| compound | symmetry | system | theory | remark | result |
|---|---|---|---|---|---|
| MgCdZn<sub>4</sub>Te<sub>6</sub> | Pmm2 | - | PBEsol | without LO-TO splitting | maximum zone-center phonon frequency (no LO-TO splitting) 292 cm⁻¹ |
| Ta2NbRu | P4/mmm | -2.25% biaxial strain in the (100) plane | LDA | - | density of electronic states g(E) within roughly 0.2 eV on either side of the Fermi level 0.515 states/eV per atom; average electron speed at the Fermi level 5.640 10⁵ m/s; energy difference ΔE with respect to the unstrained lattice 19.51 meV/atom; average of the two in-plane principal stresses (tension taken as positive) -9.048 GPa |
| BiInF4 | C2/c | - | PBEsol | - | electron effective mass m* 0.57 m0 |
| Mg<sub>2</sub>CdHg<sub>4</sub>S<sub>7</sub> | R3m | - | r2SCAN+SOC | doubtful: it includes the strain energy of another functional's geometry | enthalpy of formation -0.7 eV per atom |
| Cu<sub>3</sub>Pt | I4/mmm | - | PET-OMat-S (machine-learned potential) | - | cell volume per atom 13 Å3/atom |
| orthorhombic Ag<sub>3</sub>Sn | - | -2% biaxial strain in the (001) plane | HSE06 | - | density of electronic states g(E) within roughly 0.2 eV on either side of the Fermi level 0.225 states/eV per atom; energy difference ΔE with respect to the unstrained lattice 6.120 meV/atom; average of the two in-plane principal stresses (tension taken as positive) -2.738 GPa |
| Ru2WNbTa2 | Cmmm | - | PBEsol+DMFT | - | theoretical bandgap 0.0 eV |
| Sr<sub>6</sub>AsN | C2/m | -3% uniaxial strain along [100] | CHGNet 0.3.0 (machine-learned potential) | - | lowest optical-branch frequency at the BZ center (negative for an imaginary mode) 31.86 cm⁻¹ |
| ZrTeS<sub>4</sub> | P2/m | +1.8% shear strain between [100] and [010] | rVV10 | - | theoretical direct gap E<sub>g</sub>,dir 1.062 eV |
| BaSr<sub>2</sub>In | I4/mmm | - | PET-OMat-S (machine-learned potential) | - | cell volume per atom 47 Å3/atom |
| In<sub>3</sub>Al<sub>2</sub>GaSb<sub>6</sub> | P31m | - | PBE0-1/3 | - | theoretical bandgap 1.9 eV |
| IrPt<sub>2</sub> | P-3m1 | - | r2SCAN | - | bulk resistivity at room temperature 11 μΩ cm |
| NbSnS2Se2 | P-6m2 | at 2 GPa | r2SCAN+D3(BJ) | - | density of electronic states g(E) within roughly 0.2 eV on either side of the Fermi level 0.574 states/eV per atom |
| ordered Al<sub>2</sub>Se<sub>1.5</sub>S<sub>1.5</sub> | P1 | - | PET-OMAD-S+D3(BJ) (machine-learned potential) | - | enthalpy of formation -0.9 eV per atom |
| Zn<sub>2</sub>PtO<sub>4</sub> | Cmmm | - | r2SCAN | - | orientationally averaged electronic relative permittivity ε<sub>r</sub>,∞ 4.978; direction-averaged n(0) 2.231 |
| SrCo<sub>2</sub>Sn<sub>2</sub> | I4/mmm | - | r2SCAN | - | unit cell dimension a 4.292 Å; lattice parameter c 11.37 Å; density 7.026 g/cm^3; average distance from each atom to its closest neighbor 2.680 Å |